Computed values

compound & symmetry & case & method & remark & result \\
\hline
additional F atom in a-WSi$_2$ & - & in one cell, at the most stable site, with nearby atoms Si 1.68, Si 2.22, W 2.81 Å away & r²SCAN & a learned potential made the glass & frequency of the lowest of three localized F vibrations with the host held fixed 192 1/cm; middle of the three F normal-mode frequencies in a rigid host 219 1/cm; F vibrational frequency (frozen host, highest of three modes) 515 1/cm \\
the gas-phase reaction Al(iPr-amd)I2 → Al(iPr-amd)I + I & - & iPr-amd: N,N'-diisopropylacetamidinate & RPBE//PBE0-D3(BJ) & not checked against measurements & reaction enthalpy at 298 K 312.8 kJ/mol \\
aqueous conversion of [ZnF(OH)(H2O)3] (trigonal bipyramidal, singlet) to [ZnF(OH)(H2O)4] (octahedral, singlet) & - & equation balanced using liquid H2O & LC-ωPBE-D3(BJ)/SMD//B3LYP-D4 with no outer waters & not checked against measurements & standard Gibbs free energy change at 25 °C 18.8 kJ/mol \\
amorphous InGaZnO_x (In/Ga/Zn molar ratio 1/3/2) & - & O atom (bonded to 1 In and 2 Ga; 3.98 Å from the defect) at an O vacancy holding one H (charge +1; as H on metal; the missing O was bonded to 1 Ga and 3 Zn; nearest metals Ga at 1.7 Å, Zn at 2.1 Å, Zn at 2.1 Å, Zn at 2.3 Å and Ga at 3.0 Å) & r²SCAN & such values missed their lab check; a learned potential made the glass & nuclear quadrupole coupling constant C_Q of ¹⁷O 4.80 MHz; EFG asymmetry parameter η 0.67 \\
RuCp2 adsorbed on hydroxylated monoclinic ZrO2(-111), with 4.5 bridging OH per nm² & - & associative (non-dissociative) adsorption at 0.75 nm⁻² & r2SCAN+rVV10 & - & Bader charge on the adsorbate (net, positive for electron loss) 0.03 e; vacuum level shift ΔE$_{vac}$ due to adsorption -0.46 eV \\
clean (100)-oriented TiN surface & - & reaction MoOF4 → MoOF3* + F* at a full inhibitor layer of butanethiol (bound by BuSH → C4H9S* + ½ H2; 5.6 per nm²), 1.78 nm² periodic slab, gas held at 10 Pa & transition-state theory on r2SCAN+rVV10 & not checked against measurements; from a constrained structure, not a true saddle; its electronic state is in doubt; other bonds change too; the adsorbed precursor is ionized, so this holds only at about one per cell; the inhibitors move aside, over an unknown barrier; the reference layer relaxed to a lower form; the top may be a constrained point on the way into the layer; with estimated vibrations & log₁₀ of the net reaction rate per surface site (s⁻¹) at 250 °C, side reactions ignored -6.4; log₁₀ of the net reaction rate per surface site (s⁻¹) at 400 °C, side reactions ignored -5.0; log₁₀ of the net reaction rate per surface site (s⁻¹) at 550 °C, side reactions ignored -4.1 \\
surface product of Ru(tmm)(CO)$_3$ + O-H* → O-Ru(CO)$_3$(tmm·H)* on a-SiO$_2$ with 4.1 OH sites per square nanometer & - & reaction Ru(CO)3(tmm·H)* + H2 → RuH(CO)3(tmm·H)* + H* (with that H on an atom that held the fragment), lateral cell area: 1.45 nm² & r2SCAN+rVV10 & not checked against measurements; one patch of a glass that a learned potential made; the slab has a lower form & energy barrier with respect to the adsorbed state 1.31 eV; apparent activation energy relative to the separated reactants 1.22 eV \\
Si(100)(2×1) with two H atoms per dimer (one on each Si) & - & etch step (*Si)2(*SiH)SiF + HF(g) + H2O(g) → (*Si)2SiF2 + *SiH2 + H2O(g) (HF breaking the Si-Si dimer bond, with H2O as the proton's relay; doped with P; P in place of a subsurface Si, two bonds from the site), periodic slab with a lateral area of 1.18 nm² & r2SCAN+rVV10 & this method missed its lab check on barriers; a higher saddle may lie on the way; a state is metallic, and so sensitive to the k-mesh; for very heavy doping, and the dopant's effect is uncertain by about 0.1 eV; the saddle covers only part of the step & reaction barrier measured from the adsorbed initial state 1.05 eV; E$_{TS}$ (relative to separated reactants) 0.18 eV; activation energy of the reverse reaction starting from the adsorbed products 1.81 eV \\
zirconium trialuminide & Pm$\bar{3}$m, No. 221 & random substitution of aluminum by zirconium, 8% of Al sites, equivalent to 5.8 per 100 total lattice sites & PBEsol & - & typical Zr–Zr nearest-neighbor distance 3.01 Å; typical interatomic distance from zirconium to the closest aluminum atom 2.85 Å; typical Al–Al nearest-neighbor distance 2.88 Å \\
isolated Br⁰–Kr⁰ atom pair & - & different orbitals for different spins, lowest state found & scalar-relativistic r2SCAN & - & spin-squared expectation value ⟨S²⟩ at 2.2 Å 0.75; spin-squared expectation value ⟨S²⟩ at 2.4 Å 0.75; spin-squared expectation value ⟨S²⟩ at 2.6 Å 0.75; spin-squared expectation value ⟨S²⟩ at 2.8 Å 0.75; spin-squared expectation value ⟨S²⟩ at 3 Å 0.75 \\
atomic O adsorbed on fluorinated α-Al2O3(0001), with 15.3 bridging F per nm² & - & adsorbate loading of 0.73 per nm² & r2SCAN+rVV10 & at best metastable, as a reacted form is lower in r2SCAN+rVV10 & Bader charge on the adsorbate (net, positive for electron loss) 0.00 e; vacuum level shift ΔE$_{vac}$ due to adsorption 0.01 eV; absolute Hirshfeld spin moment of the adsorbate 1.97 μB \\
bare Cu(111) vs. a-SiO$_2$ (4.1 OH/nm²) & - & initial uptake of pentakis(dimethylamido)tantalum after the inhibitor bis(dimethylamino)dimethylsilane (100 Pa; a full layer wherever it stays), precursor partial pressure 10 Pa & transition-state theory on rev-vdW-DF2//r2SCAN+rVV10 (no better than guessing on published processes) & this method missed its lab check on sticking probabilities; first steps on ideal surfaces, not a film's selectivity; one patch of a glass that a learned potential made; the slab has a lower form; this approach missed its lab check on selectivity; uptake on Cu(111) may be too high; uptake on SiO2 may be too high & log10 of the uptake selectivity for Cu(111) over SiO$_2$ (ratio of rates) at 150 °C 19.0; log10 of the uptake selectivity for Cu(111) over SiO$_2$ (ratio of rates) at 250 °C 16.2 \\
a-In-Zn-O (cation ratio In:Zn = 1:1) & - & O atom (of a hydroxyl; neighbours In at 2.15 Å (which has 6 O), In at 2.18 Å (6 O), In at 2.54 Å (6 O); H at 0.993 Å; 0.99 Å from the defect) at interstitial H (charge +1; as a hydroxyl; nearest metals In at 2.6 Å, Zn at 2.6 Å, In at 2.7 Å, In at 2.9 Å and In at 3.0 Å), broadening = 1 eV, energy calibrated to expt. ZnO peak & r2SCAN with a full core hole & not checked against measurements; a learned potential made the glass; includes a lasting rearrangement of the glass & peak absorption cross section at the oxygen K edge (1st peak out of 3) 0.88 Mb; O K-edge absorption cross section at the 2nd of 3 peaks 0.95 Mb; O K-edge XANES peak cross-section (peak 3 of 3) 0.90 Mb \\
an adlayer of atomic I on Si-terminated tetragonal MoSi2(112) & - & 1.24 nm² cell & r2SCAN+rVV10//rev-vdW-DF2 & not checked against measurements; the surface itself rearranges & adsorbate formation energy averaged over the layer, 5.6 nm⁻², with the chemical potential set by I2(g) -1.46 eV; adsorbate formation energy averaged over the layer, 6.5 nm⁻², with the chemical potential set by I2(g) -1.37 eV; adsorbate formation energy averaged over the layer, 7.3 nm⁻², with the chemical potential set by I2(g) -1.31 eV; adsorbate formation energy averaged over the layer, 8.1 nm⁻², with the chemical potential set by I2(g) -1.19 eV; adsorbate formation energy averaged over the layer, 8.9 nm⁻², with the chemical potential set by I2(g) -0.98 eV; adsorbate formation energy averaged over the layer, 9.7 nm⁻², with the chemical potential set by I2(g) -0.82 eV \\
amorphous SiOₓ with x = 1.5 (modelled as Si44O66) & - & reaction Si-Si + NH3 → Si-NH2 + H-Si of one molecule with one Si-Si bond, at one 2.42 Å bond picked for a low transition state, with the attacked Si bonded to 2 O and 2 Si, and the leaving Si to 2 O and 2 Si at angles of 101°, 105° and 125° to the bond & rev-vdW-DF2 on r2SCAN+rVV10 geometries & the same calculation in r2SCAN+rVV10 missed its lab check on reaction energies; the glass is a bond-switching model & energy change on reaction, starting from the free gas and the gas-free glass (negative when favoured) -0.20 eV \\
unimolecular decomposition of SnCl$_2$(NH$_2$)$_2$(g) to SnCl(NH$_2$)$_2$(g) and Cl(g) & - & - & CCSD(T)//ωB97X-D3(BJ) & not checked against measurements & bond strength (BDE, 0 K) 3.82 eV \\
Be$_{17}$Zr$_2$ & R$\bar{3}$m, No. 166 & relaxed using the r2SCAN functional & LAK & - & areal ballistic conductance for transport normal to the (0001) plane 0.412 ×10¹⁵ S/m²; areal ballistic conductance for transport normal to the (10$\bar{1}$0) plane 0.407 ×10¹⁵ S/m²; areal ballistic conductance for transport normal to the (11$\bar{2}$0) plane 0.397 ×10¹⁵ S/m²; areal ballistic conductance for transport normal to the (10$\bar{1}$1) plane 0.408 ×10¹⁵ S/m² \\
gas-phase dissociative electron attachment e⁻ + RhCp(C4H6) → Rh(C4H6)⁻ + Cp & - & ligand: butadiene & PBE0-D3(BJ)//ωB97X-D3(BJ) & not checked against measurements; a ground state's spin is unsure & minimum energy thermochemically required for the reaction at 0 K 3.92 eV \\
a-In-Zn-O (cation ratio In:Zn = 1:2) & - & Zn atom (neighbours O at 1.91, 1.93 and 2.05 Å; nearest metal Zn at 2.93 Å; 1.86 Å from the defect) at an O vacancy (charge +1; the missing O was bonded to 1 In and 2 Zn; nearest metals Zn at 1.9 Å, Zn at 1.9 Å, In at 2.1 Å, Zn at 3.3 Å and Zn at 3.4 Å) & LAK on r2SCAN geometries & a learned potential made the glass; this form is never the stable one in HSE06 & N$_s$↑ − N$_s$↓ in the atom's PAW sphere 0.023 electrons; spin-up minus spin-down p occupancy of the atom's PAW sphere 0.038 electrons; d-projected spin population within the atomic PAW sphere 0.012 electrons \\
CH$_3$CH(CH$_3$)NCHCHNC(CH$_2$)CH$_3$* → CH$_3$CH(CH$_3$)NCHCHNC(CH)CH$_3$* + H* on Al/Co-terminated CoAl(110) & - & - & r2SCAN+rVV10//rev-vdW-DF2 & the same calculation in rev-vdW-DF2 missed its lab check; the program warned about an electronic state; the slab's lower magnetic state isn't used & energy barrier for the surface reaction from the adsorbed initial state 0.25 eV; E$_{TS}$ − E(gas-phase reactant) -4.20 eV \\
Cu(100), with half a layer of Cl in fourfold hollows (c(2×2)) & - & (dimethylamino)trimethylsilane adsorbed, 1.01 nm² periodic slab, gas held at 10 Pa & transition-state theory on optB88-vdW//r2SCAN+rVV10 & not checked against measurements & lg θ$_{eq}$ for molecular adsorption at 250 °C, with no reactions considered -6.2 \\
hydrogen interstitial defect in a-In-Ga-O, In/Ga = 1/1 & - & 180-atom supercell, sample 5 & DD-PBE0 + transition-state theory with r2SCAN prefactors & a learned potential made the glass; the activation energy is too high, to judge by measurements & activation energy E$_a$ for diffusion of the defect with charge +1 between 100 and 400 °C 1.40 eV; log10 of the frequency factor D$_0$ for diffusion in cm²/s, charge +1, 100–400 °C -0.4 \\
H-covered Si$_{0.5}$Ge$_{0.5}$(001)-2×1, coherently strained to Si (−2.0% in-plane strain) & - & reaction H* + H* → H2(g) (recombinative desorption) at the two atoms of one dimer (Si-H and Si-H), 2.36 nm² slab cell & r2SCAN+rVV10 & one random arrangement of the alloy & ΔE$_{ZPE}$ of activation -0.10 eV; zero-point vibrational contribution to the energy of reaction to the separated products -0.16 eV \\
perovskite phase of SrTiO$_3$ & - & (110)-oriented film under 0% biaxial strain, space group R3c, pseudocubic axes with a ≤ b, single domain, 0 K, constant strain & r2SCAN+rVV10 with PBEsol's Born charges and ε∞ & this method missed its lab check; a very soft mode makes the permittivity uncertain normal to the film; functionals disagree over twofold along one direction; functionals disagree on how polar it is; the cell is polar, so this may be a frozen ferroelectric's response; its symmetry isn't settled; omits the quantum motion that keeps real SrTiO3 non-polar & lower bound on the mean static permittivity 400; lower bound on the static permittivity normal to the film 340; lower bound on the static permittivity along a 390; lower bound on the static permittivity along b 370; lower bound on the static permittivity along c 460 \\